We ran HSE06 on In on Al's site near the interface of Al2O3 on As-terminated In0.5Ga0.5As(001) (5.1 Å into the amorphous Al2O3 from interface 1, the upper As-terminated (001) face of In0.5Ga0.5As against Al2O3, at a site bonded to 5 O) (remark: one site in one model) and found that its total spin magnetic moment (q = -2) is 0.00 μB, its length of the shortest bond formed by the In atom, with O, charge state -2 is 2.114 Å and its atomic charge of In in the intrinsic atomic orbital basis, charge state -2 is 0.72 e.